monoclinic HfO2, Sr replacing Hf (Sr_Hf), charge -1, spin 1/2, about C1 symmetry, nucleus: O with 2 Hf at 2.02 to 2.09 Å, 1 O at 2.09 Å and 1 Sr at 2.38 Å, with the most spin by DFT-HSE06 (remark: this charge is never the stable one) → isotropic ¹⁷O HFCC -53.6 MHz, axial component of the ¹⁷O hyperfine tensor, (A∥ − A_iso)/2 -91.4 MHz, quadrupolar coupling constant χ of oxygen-17 -9.25 MHz, asymmetry of the EFG tensor 0.29, Voronoi spin population of the atom 0.561 electrons, s-orbital spin population in the atom's PAW sphere 0.010 electrons
alpha-Al2O3 (R-3c), Y-Cl pair (Y_Al–Cl_O), charge 0, spin 1/2, about C1 symmetry, nucleus: O with 4 Al at 1.86 to 1.99 Å, 3.13 Å from the atom with the most spin by r2SCAN on HSE06 geometries (remark: this charge is never the stable one; in a test radical the isotropic part was over 25% off the all-electron value) → isotropic ¹⁷O HFCC -62.0 MHz, axial component of the ¹⁷O hyperfine tensor, (A∥ − A_iso)/2 -2.28 MHz
periclase (MgO), N-Li pair (N_O–Li_Mg), charge +1, spin 1/2, about C1 symmetry, nucleus: O with 6 Mg at 2.09 to 2.16 Å, 2.77 Å from the atom with the most spin by DFT-HSE06 (remark: this charge is never the stable one) → isotropic ¹⁷O HFCC -2.05 MHz, axial component of the ¹⁷O hyperfine tensor, (A∥ − A_iso)/2 -3.44 MHz, Voronoi spin population of the atom 0.018 electrons, l = 1 component of the spin population in the atom's PAW sphere 0.015 electrons
monoclinic ZrO2, Sc-Sc pair (Sc_Zr–Sc_Zr), charge -1, spin 1/2, about C1 symmetry, nucleus: O with 2 Zr at 2.04 to 2.13 Å and 1 Sc at 2.06 Å, 2.84 Å from the atom with the most spin by DD-PBE0 on HSE06 geometries (remark: this charge is never the stable one) → isotropic ¹⁷O HFCC -6.26 MHz, axial component of the ¹⁷O hyperfine tensor, (A∥ − A_iso)/2 -6.39 MHz, quadrupolar coupling constant χ of oxygen-17 -0.93 MHz, Voronoi spin population of the atom 0.037 electrons
bixbyite In2O3, H-C pair (H_i–C_O), charge 0, spin 1/2, about C1 symmetry, nucleus: O with 4 In at 2.15 to 2.24 Å, 2.94 Å from the atom with the most spin by DFT-HSE06 (remark: this charge is never the stable one) → isotropic ¹⁷O HFCC -38.6 MHz, axial component of the ¹⁷O hyperfine tensor, (A∥ − A_iso)/2 -14.6 MHz, quadrupolar coupling constant χ of oxygen-17 -1.28 MHz, asymmetry of the EFG tensor 0.57, Voronoi spin population of the atom 0.088 electrons, s-orbital spin population in the atom's PAW sphere 0.005 electrons
alpha-quartz SiO2 (P3221), Zr-Ge pair (Zr_Si–Ge_Si), charge -1, spin 1/2, about C1 symmetry, nucleus: O with 1 Si at 1.61 Å, 1 Ge at 1.95 Å and 1 Zr at 2.57 Å, 1.95 Å from the atom with the most spin by DD-PBE0 on HSE06 geometries (remark: a lower, rearranged state exists) → isotropic ¹⁷O HFCC -139 MHz, axial component of the ¹⁷O hyperfine tensor, (A∥ − A_iso)/2 -24.3 MHz, quadrupolar coupling constant χ of oxygen-17 3.96 MHz, Voronoi spin population of the atom 0.153 electrons
beta-Ga2O3 (C2/m), Fe-C pair (Fe_Ga–C_O), charge +1, spin 2, on the Ga site with 6 O at a mean 2.00 Å and the O site with 3 Ga at a mean 1.87 Å, about Cs symmetry, nucleus: O with 3 Ga at 1.87 to 2.09 Å and 1 Fe at 2.01 Å, 2.01 Å from the atom with the most spin by r2SCAN on HSE06 geometries (remark: may be spin-contaminated; in a test radical the isotropic part was over 25% off the all-electron value) → isotropic ¹⁷O HFCC -12.8 MHz, axial component of the ¹⁷O hyperfine tensor, (A∥ − A_iso)/2 -3.63 MHz
ordered Hf0.5Zr0.5O2 (Pc), Y-Al pair (Y_Hf–Al_Hf), polar orthorhombic phase, Hf and Zr in alternate (001) planes, charge -1, spin 1/2, about C1 symmetry, nucleus: O with 1 Al at 1.90 Å, 1 Zr at 2.33 Å and 1 Y at 2.56 Å, with the most spin by r2SCAN on HSE06 geometries (remark: this charge is never the stable one; in a test radical the isotropic part was over 25% off the all-electron value) → isotropic ¹⁷O HFCC -88.5 MHz, axial component of the ¹⁷O hyperfine tensor, (A∥ − A_iso)/2 -102 MHz